Calculated properties

4H-SiC(0001), with one OH on each top Si atom, intact adsorbed AlMe2(OiPr), coverage 1.02 per nm² / r2SCAN on r2SCAN+rVV10 geometries (remark: an idealized termination) / vacuum-level shift upon adsorption (vs. the adsorbate-free surface): 0.12 eV
Mo [Im-3m], Sn replacing Mo at a ⟨100⟩ dislocation of edge character, slip vector ⟨100⟩ on (011), line sense along ⟨011⟩, one defect per 8.9 Å of dislocation length / DFT-PBEsol / distance between Sn and its closest neighboring atom in the bulk: 2.78 angstrom / Löwdin partial charge of Sn in bulk material: -0.34 e
H-terminated Si0.5Ge0.5(100)-(2×1) with one H per dimer atom, etch step (*Si)GeH3 + H(g) → *Si• + GeH4(g) (H• breaking the last Ge-Si back bond, from the Ge side; once the site has reacted with 2 H2), pre-reaction Ge–H 1.53/1.53/1.54 Å, Ge–Si 2.40 Å at the reacting Ge, 2.40 Å bond cleaved, 1.22 nm² in-plane cell / HSE06-D3(BJ)//r2SCAN+rVV10 (remark: its k-points omit Γ, so the gap may be too wide; may include the relief of strain in an etched pit; one random arrangement of the alloy) / calculated electronic gap of the thin product slab (surface states included, no gas-phase products present): 1.08 eV / highest occupied eigenvalue of the reacted slab, referenced to the vacuum level, with no gas-phase products present: -4.90 eV / E_LUMO − E_vac of the slab (after the step, any gaseous product desorbed): -3.82 eV
clean GaP(110) surface, reaction Ga(C2H5)3(g) → Ga(C2H5)2* + C2H5* (dissociative adsorption; Ga(C2H5)2 goes to the P atom and C2H5 to the Ga atom) at two bonded surface atoms (bare Ga and bare P), computational cell spanning 1.25 nm^2 / r2SCAN+rVV10 (remark: its k-points omit Γ, so the gap may be too wide) / vacuum-referenced highest occupied level of the unreacted slab: -5.79 eV / lowest unoccupied eigenvalue of the slab prior to the step (E_vac = 0): -3.92 eV
bare W(110), ordered monolayer of the phosphonic acid C7H9O3P (R-PO(OH)2 → RPO3H* + ½ H2, R = benzyl), 4.72 molecules per nm², 2 per cell / r2SCAN+rVV10 on rev-vdW-DF2 geometries (remark: this kind of calculation missed its lab check; such changes were mostly too negative) / work-function modification Δϕ due to the coating: -2.73 eV
MoCl5 on pristine rutile-type SnO2(110), coverage 0.78 per nm², reacted: split into MoCl3 (on O and Sn) and 2 × Cl (on Sn), 2 Mo-Cl bonds opened / r2SCAN+rVV10 (remark: not checked against measurements; depends on the slab's thickness; other products may be lower) / reactive adsorption energy relative to the gas-phase molecule (negative = exothermic): -3.58 eV
initially clean Si(111)-(2×2) adatom–rest-atom surface after adsorption of 3.9 Br atoms per nm², reaction Br(g) → Br(surface), in-plane supercell area: 1.53 nm2 / r2SCAN+rVV10 (remark: this method missed its lab check on metals) / mean ΔE_rxn from zero up to this coverage: -3.60 eV
Mg/Nb co-doped orthorhombic Pbcn HfO2 with 6.25% Mg and 12.5% Nb on the cation sites, no applied stress, one SQS realization with cell contents Hf26Nb4Mg2O64 / DFT-r2SCAN (remark: not checked against measurements) / energy relative to the polar o-phase (Pca2_1): 5.0 meV per formula unit
hydroxylated h-La2O3(0001) (10.0 OH nm⁻²), band of the symmetric La-O stretch of OH bonded to Hf and two La (mixed with the skeletal bend at Hf bonded to three Cl and three O; one mode per cell) at the reacting site before the step O-HfCl3* + H2O → O-HfCl2(OH)* + HCl (earlier: HfCl4 binds at O-H and loses Cl as HCl), slab model with a cell area of 1.2 nm² / r2SCAN+rVV10 (remark: such values missed their lab check in r2SCAN+rVV10; one of several forms of this termination; less sure, as it couples to atoms that were held) / vibrational frequency in the harmonic approximation: 308 cm-1 / harmonic frequency with H replaced by D: 300 cm-1
Co_Al at the Σ5(210)[001] STGB in RuAl (CsCl structure), number of solute atoms per unit GB area = 0.84 nm⁻² / LDA + Landauer transport (remark: the same calculation in r2SCAN missed its lab check on pure metals' clean boundaries; what a magnetic solute adds depends strongly on the functional; the functionals differ on the solute's moment; may not be converged) / Δγ_GB (specific resistance change from the clean GB): 0.060 fΩ m² / ASR (area-specific resistance): 1.74 fΩ m² / average probability of electron reflection: 70.0 % / Landauer conductance per unit area: 0.4019 ×10¹⁵ S/m²
InGaZnO4 [P2/m], N on O's site next to a vacancy of In, Ga and Zn ordered in rows, charge +1, spin 1/2, on the In site with 6 O at a mean 2.19 Å and the O site with 1 Ga and 3 In at a mean 2.15 Å, about C1 symmetry / r2SCAN on HSE06 geometries / total spin population on the Ga atoms: 0.00 electrons / total spin population on the In atoms: 0.02 electrons / total spin population on the N atoms: 0.70 electrons / total spin population on the O atoms: 0.28 electrons / total spin population on the Zn atoms: 0.00 electrons
InP(110), clean surface, band of the rock of CH3 bonded to Si (the highest in wavenumber of 4 such; one mode per cell) at the reacting site after the step SiMe3(NMe2) → SiMe3* + NMe2*, slab model with a cell area of 1.5 nm² / rev-vdW-DF2 (remark: the product may have lower forms) / vibrational frequency in the harmonic approximation: 862 cm-1
diffusion of the pair of substitutional Si and a vacancy on Ta sites along the Σ7 (21-30) twin boundary in WC-type TaN / DFT-r2SCAN (remark: not checked against measurements) / ΔE_m ([0001]): 3.77 eV / ΔE_m ([4-510]): 5.67 eV
antiferrodistortive SrTiO3, Mn atom occupying a Ti lattice site, defect charge 0, electron spin 3/2, point symmetry ~C1 / DFT-HSE06 (remark: some of the distortion may be the host's own; its structure isn't quite that of the measured centre) / total spin population on the Mn atoms: 2.89 electrons / total spin population on the O atoms: 0.10 electrons / total spin population on the Sr atoms: 0.01 electrons / total spin population on the Ti atoms: 0.00 electrons
gas-phase reaction MoCp2 + cyclo[NHSiH2NHSiH2] → MoH(cyclo[NSiH2NHSiH2])Cp2, second reactant: a molecular model of a silazane ring of two Si; surface modeled: silicon nitride / r2SCAN-D4//ωB97X-D3(BJ) (remark: not checked against measurements; a structure keeps a stray imaginary mode) / activation enthalpy at 298 K relative to the separated reactants on the triplet surface: 108.2 kJ/mol
beta-Ga2O3, Ti atom occupying a Ga lattice site neighboring a Zn atom occupying a Ga lattice site, charge +1, spin 1/2, on the Ga site with 4 O at a mean 1.84 Å and the Ga site with 6 O at a mean 2.00 Å, about C1 symmetry, nucleus: Ti with 6 O at 1.81 to 2.14 Å, part of the defect, 4.65 Å from the atom with the most spin / DFT-HSE06 (remark: not checked against measurements) / ⁴⁷Ti quadrupolar coupling constant: 28.6 MHz / asymmetry parameter η: 0.81
amorphous HfO2 with 6.7 F per nm², O atom (bonded to C) of intact adsorbed CO2, coverage 0.84 per nm² / HSE06 ΔSCF on r2SCAN+rVV10 geometries (remark: its lab check passed, but had no case like this; one small patch, and a learned potential made the glass; the surface is metastable, as it has a lower form; a bond of the surface opens; less sure, as electrons probably drifted into a level that the hole pulls down) / E_B(O 1s) (adsorbate-free surface E_vac = 0, calibrated to one experimental line): 541.36 eV / O 1s binding energy shift relative to the substrate peak: 5.73 eV
GaAs, W interstitial, net magnetization 2 μB (q = +2), 1 μB (q = +1) / DFT-r2SCAN / generalized coordinate change ΔQ, charge states +2/+1: 2.95 amu^½ Å / maximum displacement of any atom between the q = +2 and q = +1 geometries: 0.13 angstrom
rhombohedral LaAlO3 [R-3c], Mg on Al's site next to N on O's site, in its lowest form at each charge / DFT-HSE06 (remark: rough, as the host's stress is far from linear; the supercell may bias an open shell's anisotropy; not checked against measurements) / lowest principal value of the force dipole tensor at defect charge q = +3, Fermi level at the top of the valence band (positive when it dilates the crystal): 8.1 eV / elastic dipole tensor, middle principal component, q = +3, E_F at VBM, positive if the defect expands the lattice: 23.5 eV / largest principal value of the elastic dipole tensor in charge state +3 with the Fermi level at the VBM (positive for lattice expansion): 38.1 eV
O interstitial in 1:1:4 (In:Ga:Zn) amorphous In-Ga-Zn oxide, where, in charge state 0, a peroxide bond joins an O lying 2.00 Å from Zn and 2.20 Å from In to an O lying 1.97 and 1.99 Å from two Zn atoms / DFT-HSE06 (remark: a learned potential made the glass; not checked against measurements, and a related check on crystals missed; one site in one model; includes a lasting rearrangement of the glass) / transition level (0/2-) above E_v: 1.44 eV
aqueous cleavage of the Ti-N bond of Ti(OH)3-NHTi(OH)3 (a cluster model of the oxidised surface of a nitride of Ti) by NH2OH (by its O), pathway with the entering group first bound to the metal, at 1 M etchant with 3 more explicit waters / r2SCAN-D4/SMD//B3LYP-D4 (remark: this method missed its lab check; the change with temperature is unreliable; rough, as its top isn't a saddle; the metal has fewer neighbors than in many solids, so may react far more easily than its film; the metal may hold too few waters; ωB97M-V's barriers on metals are below measured ones; forms with a further bridge, which can be much lower, were left out) / lg(k/s⁻¹) per bond from Eyring theory at 80 °C and c(etchant) = 1 mol/L: 10.6
inward diffusion of B at the Co/Si-terminated CoSi2(110) surface, 1.2 B atoms/nm², from its most stable site up to 2.15 Å deep to that 2.15 to 4.3 Å deep / BEEF-vdW + harmonic transition-state theory on rescaled rev-vdW-DF2 geometries and vibrations (remark: not checked against measurements; a host atom moved far off its site; a lower route may have been missed; the saddle leads to a state with a displaced host atom) / log₁₀(k/s⁻¹) at 200 °C: -3.4 / log₁₀(k/s⁻¹) at 300 °C: -0.6 / log₁₀(k/s⁻¹) at 400 °C: 1.5
amorphous InGaO_x (In/Ga = 1/5), 14 non-hydroxyl O atoms (those within 4 Å of the defect) at interstitial H (charge +1; as a hydroxyl; nearest metals Ga at 2.4 Å, Ga at 2.6 Å, Ga at 2.9 Å, Ga at 2.9 Å and In at 3.1 Å) / DFT-r2SCAN (remark: not checked against measurements; a learned potential made the glass; includes a lasting rearrangement of the glass; without the cell's charged background, about 0.2 eV higher per unit of positive charge) / mean O 1s binding energy shift in the initial-state approximation, relative to the same atoms without the defect: 0.05 eV
clean TiO2 anatase (101), ordered monolayer of the carboxylic acid C12H22O2 (R-COOH → RCOO* + H*, R = undec-10-enyl, H* on a surface anion) / BEEF-vdW on rev-vdW-DF2 geometries (remark: not checked against measurements; a small difference, which magnifies errors) / ΔE_rxn per additional molecule for a coverage change from 2.58 to 3.45 nm⁻² (exothermic if negative): -2.0 eV / ΔE_rxn per additional molecule for a coverage change from 3.45 to 5.17 nm⁻² (exothermic if negative): -0.7 eV
amorphous In-Zn oxide (In:Zn = 2:1), O atom (neighbours In at 2.09 Å (which has 5 O), In at 2.12 Å (5 O), In at 2.13 Å (6 O)), defect-free, quenched sample 1, 1 eV broadening, energy scale calibrated to ZnO's measured peak / LAK with a full core hole on r2SCAN geometries (remark: not checked against measurements; a learned potential made the glass) / σ_peak (O K-edge absorption, 1st of 2 peaks): 1.12 Mb / X-ray absorption cross-section σ at the 2nd of 2 O K-edge peaks: 0.65 Mb
aqueous scission of the scandium–nitrogen bond in Sc(OH)2(H2O)-NHSc(OH)2(H2O) (a molecular model for ScN) by HF in the presence of H3O⁺, extra explicit H2O: 3, etchant: 1 mol/L, preassociated, pathway: metal binds incoming ligand first / B3LYP-D4/C-PCM (remark: this method missed its lab check; the metal has fewer neighbors than in many solids, so may react far more easily than its film; the metal may hold too few waters; ωB97M-V's barriers on metals are below measured ones; forms with a further bridge, which can be much lower, were left out) / Gibbs free energy at 25 °C of the upper point relative to the lower point (points taken from the ωB97M-V barrier): 49.6 kJ/mol
Ir [Fm-3m], Si_Ir–O_Ir pair (with O off-center), 108-site cell, d_pair = 4.53 Å, site-to-site distance 3.85 Å, no host neighbors in common, CN(O–Ir) = 3 / DFT-r2SCAN / d_min(O-Ir): 2.00 angstrom / distance of the oxygen atom from its nominal lattice position: 1.11 angstrom
gaseous SiCl3(OH), name: trichloro(hydroxy)silane / G0W0@ωB97X-D3(BJ)//ωB97X-D3(BJ) / binding energy of occupied level 1, counted from the highest, with levels of like energy grouped: 12.0 eV / binding energy of occupied level 2, counted from the highest, with levels of like energy grouped: 12.2 eV / binding energy of occupied level 3, counted from the highest, with levels of like energy grouped: 12.3 eV / binding energy of occupied level 4, counted from the highest, with levels of like energy grouped: 13.1 eV / binding energy of occupied level 5, counted from the highest, with levels of like energy grouped: 13.6 eV / binding energy of occupied level 6, counted from the highest, with levels of like energy grouped: 14.3 eV
α-quartz SiO2(10-10) with 7.6 vicinal silanols per nm², etch step (*O)SiF3 + HF(g) + H2O(g) → *OH + H2O(g) + SiF4(g) (HF breaking the last Si-O back bond, with H2O as the proton's relay; once the site has reacted with 2 HF), 1.31 nm² cell / rev-vdW-DF2//r2SCAN+rVV10 (remark: not checked against measurements) / pre-reaction coadsorption energy of the two molecules (negative values indicate binding): -1.26 eV / relative energy of the separated products (separated reactants = 0): -0.28 eV / overall reaction energy at the best site identified (reactants and products both separated): -0.32 eV / reaction energy from separated reactants to adsorbed products: -0.75 eV / total desorption energy of the two gaseous products: 0.47 eV
solid Rh(C12H15Si)(cod) (C12H15Si has SMILES C[Si](C)(C)[c-]1ccc2ccccc21), molecular crystal, space group Pbca, 8 formula units per primitive cell, hypothetical packing copied from the Co analogue / r2SCAN-D4//rev-vdW-DF2 (remark: the same calculation in rev-vdW-DF2 missed its lab check on differences between like compounds) / static sublimation energy without vibrational contributions: 115.5 kJ/mol / approximate solid-to-gas enthalpy change at 298 K (static energy change − 2RT): 110.6 kJ/mol / D4 vdW part of the vibrationless sublimation energy: 84.3 kJ/mol
regular Si atom (as a self-trapping site) near the interface of SiO2 on Si3N4, 2.4 Å into the amorphous Si3N4 from interface 1, at a site bonded to 4 N, Fermi level at the VBM of amorphous Si3N4 / HISS (remark: one site in one model; not checked against measurements) / formation energy referenced to the neutral as-built site, charge state 0: 0.00 eV / formation energy referenced to the neutral as-built site, charge state -1: 3.93 eV / formation energy referenced to the neutral as-built site, charge state -2: 8.82 eV
gaseous Cu(OAc)2, name: bis(acetato)copper / G0W0@ωB97X-D3(BJ)//ωB97X-D3(BJ) (remark: not checked against measurements) / binding energy of occupied level 25, counted from the highest, with levels of like energy grouped: 16.5 eV / binding energy of occupied level 26, counted from the highest, with levels of like energy grouped: 16.7 eV / binding energy of occupied level 27, counted from the highest, with levels of like energy grouped: 16.8 eV / binding energy of occupied level 28, counted from the highest, with levels of like energy grouped: 17.0 eV / binding energy of occupied level 29, counted from the highest, with levels of like energy grouped: 18.6 eV / binding energy of occupied level 30, counted from the highest, with levels of like energy grouped: 24.5 eV